Computed values

HSE run on tetragonal NaAgLi2S2 (space group P-4m2, tetragonal) (remark: doubtful: it includes the strain energy of another functional's geometry) finished: mixing energy relative to NaLiS and AgLiS in the F-43m structure = 0.928 meV atom⁻¹